We ran DFT (r2SCAN) on Re on Al's site in Ga7AlAs8 [F-43m] (an ordered alloy) and found that its d_NN(Re–As) at q = +1 is 2.41 Å, its off-center distance of the Re dopant, charge state +1 is 0.03 Å, its d_NN(Re–As) at q = 0 is 2.40 Å and its off-center distance of the Re dopant, charge state 0 is 0.02 Å.